Simulation summary

crystal; symmetry; theory; average nearest-neighbor distance at the 6-coordinate Ag site [angstrom]
AgGaCl4; C2/m; PBE+D3(BJ); 2.740